Computed values

- SiMeCl3 adsorbed on bare Si(100), with buckled dimers (p(2×2)), coverage 0.85 per nm², intact: r²SCAN+rVV10 (remark: this method missed its lab check; at best metastable, as a reacted form is lower in r2SCAN+rVV10) adsorption energy (negative if bound) -0.48 eV
- atomic F adsorbed on Rh(111): rev-vdW-DF2 (remark: this method missed its lab check) adsorption energy E_ads (negative = bound) -3.77 eV, formation energy referenced to gas-phase HF and H₂ 0.12 eV
- adsorbed AlH₂F on Ru(0001): RPBE//rev-vdW-DF2 (remark: the same calculation in rev-vdW-DF2 missed its lab check) adsorption energy E_ads (negative = bound) -2.93 eV, formation energy w.r.t. Al(s) + HF(g) + H₂(g) -3.35 eV
- WF6 adsorbed on β-Si3N4(0001) with 6.0 F and 6.0 NH per nm², coverage 0.67 per nm², intact: r²SCAN+rVV10 (remark: not checked against measurements) adsorption energy (negative if bound) -0.38 eV
- CHF₃ adsorbed on bare α-quartz SiO₂(0001) with siloxane-bridge termination, coverage 0.70 × 10¹⁴ cm⁻², molecular state: RPBE-D3//r²SCAN+rVV10 (remark: not checked against measurements) adsorption energy (negative if bound) -0.22 eV
- single Cl atom adsorbed on an a-InGaZnO₄ slab bearing 6.9 OH per square nanometre, surface concentration 0.86E14 cm-2: HSE06-D3//r²SCAN+rVV10 (remark: not checked against measurements; one small patch, and a learned potential made the glass; the surface is metastable, as it has a lower form) adsorption energy (negative if bound) -1.15 eV, adsorption energy referenced to half a gas-phase Cl₂ molecule 0.17 eV
- NH₃ on unpassivated AlN(101̄0), coverage 1.08 × 10¹⁴ cm⁻², molecular state: rev-vdW-DF2//r²SCAN+rVV10 (remark: not checked against measurements) adsorption energy (negative if bound) -1.80 eV
- WF6 adsorbed on hydroxylated rutile SnO2(110), with 4.7 terminal OH and 4.7 bridging OH per nm², coverage 0.78 per nm², intact: HSE06-D3//r²SCAN+rVV10 (remark: not checked against measurements; depends on the slab's thickness) adsorption energy (negative if bound) -0.58 eV
- aniline adsorbed on bare Ta(110), coverage 0.81 per nm², intact: r²SCAN+rVV10 (remark: this method missed its lab check) adsorption energy (negative if bound) -3.91 eV
- Ge₂H₆ on hydroxylated α-Al₂O₃(0001) with 15.3 bridging OH per nm², coverage 0.73 × 10¹⁴ cm⁻², molecular state: RPBE-D3//r²SCAN+rVV10 (remark: not checked against measurements) adsorption energy (negative if bound) -0.45 eV
- adsorbed SiBr(CH₃)₃ on Mo(110): rev-vdW-DF2 (remark: this method missed its lab check) adsorption energy E_ads (negative = bound) -0.83 eV, formation energy (gas-phase reference states: CH₄, SiH₄, HBr, H₂) -1.14 eV
- CH3C(CH2)OH adsorbed on Al-terminated RuAl(100): RPBE//rev-vdW-DF2 (remark: the same calculation in rev-vdW-DF2 missed its lab check) adsorption energy E_ads (negative = bound) -0.54 eV, reaction energy to form it from the gases CH₄, H₂O and H₂ 3.18 eV
- HCHO adsorbed on Ir(111), with a quarter layer of O in fcc hollows (2×2), coverage 0.98 per nm², intact: vdW-DF2 (remark: not checked against measurements; at best metastable, as a reacted form is lower in r2SCAN+rVV10) adsorption energy (negative if bound) -0.20 eV
- AlMe3 adsorbed on bare wurtzite ZnO(10-10), coverage 0.75 × 10¹⁴ cm⁻², molecular state: RPA+rSE@PBEsol//r²SCAN+rVV10 (remark: not checked against measurements; counts from the monomer, though the vapour can be largely dimers; at best metastable, as a reacted form is lower in r2SCAN+rVV10) adsorption energy (negative if bound) -2.23 eV
- bare m-ZrO₂(1̄11) with adsorbed NH₃, coverage 0.75 × 10¹⁴ cm⁻², molecular state: ωB97M-V//r²SCAN+rVV10 adsorption energy (negative if bound) -1.34 eV
- AlMe2Cl adsorbed on fluorinated β-Ga2O3(010), with 2.9 terminal F and 8.7 bridging F per nm², coverage 0.73 × 10¹⁴ cm⁻², molecular state: rev-vdW-DF2//r²SCAN+rVV10 (remark: not checked against measurements; counts from the monomer, though the vapour can be largely dimers; the surface is metastable, as it has a lower form; at best metastable, as a reacted form is lower in r2SCAN+rVV10) adsorption energy (negative if bound) -2.03 eV
- Ni(acac)2 adsorbed on Ni/Si-terminated NiSi(111) precovered with 1.3 acac per nm², 1.54 nm² cell, acac: acetylacetonate: RPBE//rev-vdW-DF2 (remark: the same calculation in rev-vdW-DF2 missed its lab check on clean surfaces) adsorption energy E_ads (negative = bound) 0.88 eV
- atomic fluorine adsorbed on the Ge(100)-(2×1) surface with one SH and one H per dimer, all SH groups on the same side of the dimer row, surface concentration 0.78E14 cm-2: HSE06-D3//r²SCAN+rVV10 (remark: not checked against measurements; a bond of the surface opens) adsorption energy (negative if bound) -3.21 eV, adsorption energy referenced to half a gas-phase F₂ molecule -2.44 eV
- GaMe3 adsorbed on amorphous Si2N2O with 1.7 NH2, 3.4 OH and 3.4 NH per nm², coverage 0.85 × 10¹⁴ cm⁻², molecular state: ωB97M-V//r²SCAN+rVV10 (remark: not checked against measurements; one small patch, and a learned potential made the glass; the surface is metastable, as it has a lower form) adsorption energy (negative if bound) -0.97 eV
- SiH₄ on the chlorinated monoclinic HfO₂ (1̄11) surface (Cl: 2.3 terminal, 6.9 bridging per nm²), coverage 0.76 × 10¹⁴ cm⁻², molecular state: RPBE-D3//r²SCAN+rVV10 (remark: not checked against measurements) adsorption energy (negative if bound) -0.20 eV
- OsCp2 adsorbed on bare Cu(111), coverage 1.14 × 10¹⁴ cm⁻², molecular state: vdW-DF2 (remark: the same calculation in r2SCAN+rVV10 missed its lab check) adsorption energy (negative if bound) -0.46 eV
- WF6 adsorbed on 4H-SiC(0001), with one OH on each top Si atom, coverage 1.02 per nm², intact: HSE06-D3//r²SCAN+rVV10 (remark: not checked against measurements; an idealized termination) adsorption energy (negative if bound) -0.33 eV
- HI on Si-terminated NiSi₂(111): optB88-vdW//rev-vdW-DF2 (remark: the same calculation in rev-vdW-DF2 missed its lab check; some starts fell apart, so it may be short-lived) adsorption energy E_ads (negative = bound) -0.32 eV
- C2H4 adsorbed on chlorinated rutile TiO2(110), with 2.6 terminal Cl and 2.6 bridging Cl per nm², coverage 0.87 per nm², intact: ωB97M-V//r²SCAN+rVV10 (remark: not checked against measurements; depends on the slab's thickness) adsorption energy (negative if bound) -0.59 eV
- adsorbed CO on an unsupported WSe₂ monolayer, coverage 0.66 × 10¹⁴ cm⁻², molecular state: rev-vdW-DF2//r²SCAN+rVV10 (remark: not checked against measurements) adsorption energy (negative if bound) -0.10 eV
- HF adspecies on the Si-terminated (011) surface of PtSi (cell axes b < a < c): optB88-vdW//rev-vdW-DF2 (remark: the same calculation in rev-vdW-DF2 missed its lab check) adsorption energy E_ads (negative = bound) -0.26 eV
- C2H5SH adsorbed on the clean NiAl(110) surface, coverage 1.08 × 10¹⁴ cm⁻², molecular state: vdW-DF2 (remark: the same calculation in r2SCAN+rVV10 missed its lab check) adsorption energy (negative if bound) -0.31 eV
- CH4 adsorbed on Hf/N-terminated HfN(100): r²SCAN+rVV10//rev-vdW-DF2 (remark: the same calculation in rev-vdW-DF2 missed its lab check; the program warned about an electronic state) adsorption energy E_ads (negative = bound) -0.29 eV
- CH₃OH bound to the (001) face of β-Mo₂N terminated by both molybdenum and nitrogen: r²SCAN+rVV10//rev-vdW-DF2 (remark: the same calculation in rev-vdW-DF2 missed its lab check) adsorption energy E_ads (negative = bound) -1.10 eV, reaction energy to form it from the gases CH₄, H₂O and H₂ 0.18 eV
- atomic Cl adsorbed on Si-terminated tetragonal MoSi2(112) precovered with 19.4 Mo per nm², 1.24 nm² cell: r²SCAN+rVV10//rev-vdW-DF2 (remark: the same calculation in rev-vdW-DF2 missed its lab check on clean surfaces; the surface itself rearranges; the layer rearranges into a lower form than its reference) adsorption energy E_ads (negative = bound) -5.14 eV, change in adsorption energy relative to the clean surface (positive = weaker binding) -1.27 eV
- MoO2Cl2 adsorbed on bare bixbyite In2O3(111), coverage 0.56 per nm², intact: RPBE-D3//r²SCAN+rVV10 (remark: not checked against measurements; at best metastable, as a reacted form is lower in r2SCAN+rVV10) adsorption energy (negative if bound) -1.42 eV